Simulation summary

We ran DFT (LDA) on CuAu-ordered Ga2PAs (biaxially strained by +2% in the (001) plane) and found that its V/N is 21.5 Å³/atom.

We ran DFT-HSE06 on BaB2HfO6 (R-3) and found that its formation enthalpy is -3.15 eV per atom.

We ran PET-OMat-S (machine-learned potential) on NbCoCu4 (F-43m) (at the lattice parameters of NbIrCu4) and found that its incompressibility is 146 GPa.

When CuCN (P6mm) (+2.4% biaxial strain in the (11-20) plane) is calculated with PET-OMat-S+D3(BJ) (machine-learned potential), the V/N is 14.8 Å³/atom.

We ran DFT-r2SCAN on Pb3Te2Br2 (C2/m) (biaxially strained by +1.5% in the (001) plane) and found that its unit-cell edge length a is 15.40 angstrom, its unit cell dimension b is 4.648 angstrom, its mass per unit volume is 6.258 g/cm³, its nearest-neighbor distance averaged over all atoms is 3.081 angstrom, its shortest Pb nearest-neighbour distance is 3.050 angstrom and its longest Pb–neighbour distance in the first coordination sphere is 3.342 angstrom.

When C8H7BrO2 (P-1) (at 2 GPa) is calculated with DSH, the calculated Eg is 4.50 eV.

When Ag5Al (Cmmm) (at the lattice parameters of Pt5Al) is calculated with DFT-r2SCAN, the nearest-neighbor distance averaged over all atoms is 2.735 angstrom and the avg. NN distance at the Ag site (12 neighbors) is 2.767 angstrom.

When As3InS6 (Cmc2_1) is calculated with DFT-r2SCAN, the mass per unit volume is 3.426 g/cm³, the nearest-neighbor distance averaged over all atoms is 2.289 angstrom, the unit-cell edge length a is 10.74 angstrom, the unit cell dimension b is 13.85 angstrom, the c is 6.931 angstrom and the avg. NN distance at the As site (7 neighbors) is 2.949 angstrom.

We ran DFT-r2SCAN on Cu2ZnGeTe4 (Aem2) and found that its V/N is 27.2 Å³/atom.

We ran DFT-PBEsol on TiSnS2Te2 (P-3m1) (remark: doubtful) and found that its electronic density of states near the Fermi level (within about 0.2 eV) is 0.677 states/eV per atom.

We ran DFT (LDA) on C2H4N4 (Cc) (remark: doubtful: it includes the strain energy of another functional's geometry) and found that its formation enthalpy is -0.15 eV per atom.

We ran DFT-HSE06 on WC2 (R-3m) and found that its V/N is 8.4 Å³/atom.